GdCrTeO6 (P-31c)
functional: r2SCAN+U shifted to the HSE06 gap
refractive index at 589 nm (E ⊥ c): 2.02
refractive index n in the crystallographic c direction at λ = 589 nm: 1.94

trigonal Bi₃SCl₇ (P3m1)
functional: r2SCAN shifted to the HSE06 gap+SOC
refractive index at 589 nm (E ⊥ c): 2.50
refractive index n in the crystallographic c direction at λ = 589 nm: 2.34

ZnIrNbO6 (P42nm)
functional: r2SCAN shifted to the HSE06 gap
refractive index at 589 nm (E ⊥ c): 3.59
refractive index n in the crystallographic c direction at λ = 589 nm: 3.30

rhombohedral SrSiH₆ (R3̄m)
functional: r2SCAN shifted to the HSE06 gap
refractive index at 589 nm (E ⊥ c): 2.02
refractive index n in the crystallographic c direction at λ = 589 nm: 2.10

orthorhombic SnAg₂Tl₂Te₄ (Fmm2)
functional: r2SCAN+rVV10 shifted to the HSE06 gap
index of refraction along a at a wavelength of 589 nm: 3.83
nb(589 nm): 3.70
refractive index n in the crystallographic c direction at λ = 589 nm: 4.83

tetragonal ZnSr₂O₂IBr (I4mm)
functional: r2SCAN shifted to the HSE06 gap+SOC
refractive index at 589 nm (E ⊥ c): 2.01
refractive index n in the crystallographic c direction at λ = 589 nm: 2.05

tetragonal GaRb₄Cl₅ (I4)
functional: r2SCAN+rVV10 shifted to the HSE06 gap
refractive index at 589 nm (E ⊥ c): 1.70
refractive index n in the crystallographic c direction at λ = 589 nm: 1.71

orthorhombic OsTb₃O₇ (Cmcm)
functional: r2SCAN shifted to the HSE06 gap
index of refraction along a at a wavelength of 589 nm: 2.24
nb(589 nm): 2.29
refractive index n in the crystallographic c direction at λ = 589 nm: 2.48

tetragonal Bi₃O₄At (P4/mmm)
functional: r2SCAN shifted to the HSE06 gap
refractive index at 589 nm (E ⊥ c): 3.09
refractive index n in the crystallographic c direction at λ = 589 nm: 2.74

orthorhombic Na₅CuO₄H₂ (Pnma)
functional: r2SCAN shifted to the HSE06 gap
index of refraction along a at a wavelength of 589 nm: 1.67
nb(589 nm): 1.68
refractive index n in the crystallographic c direction at λ = 589 nm: 1.67

rhombohedral LaHCl₂ (R3m)
functional: r2SCAN+rVV10 shifted to the HSE06 gap
refractive index at 589 nm (E ⊥ c): 2.01
refractive index n in the crystallographic c direction at λ = 589 nm: 1.87

monoclinic NaInPO₄F (C2/c)
functional: r2SCAN shifted to the HSE06 gap
589 nm refractive index for polarization 22° off the c-axis: 1.60
refractive index n at 47° from [100] (λ = 589 nm): 1.62
nb(589 nm): 1.62

trigonal TaLiCl₆ (P3̄1m)
functional: r2SCAN+rVV10 shifted to the HSE06 gap
refractive index at 589 nm (E ⊥ c): 2.00
refractive index n in the crystallographic c direction at λ = 589 nm: 2.05

BiRh(SeO3)3 (P212121)
functional: r2SCAN shifted to the HSE06 gap
index of refraction along a at a wavelength of 589 nm: 2.10
nb(589 nm): 2.14
refractive index n in the crystallographic c direction at λ = 589 nm: 2.08

tetragonal AgBaLiSiS₄ (I4̄)
functional: r2SCAN shifted to the HSE06 gap
refractive index at 589 nm (E ⊥ c): 2.32
refractive index n in the crystallographic c direction at λ = 589 nm: 2.25

monoclinic C₈H₄O₆U (C2/c)
functional: r2SCAN+rVV10 shifted to the HSE06 gap
refractive index n at 20° from [100] (λ = 589 nm): 1.65
nb(589 nm): 2.00
589 nm refractive index for polarization 17° off the c-axis: 2.02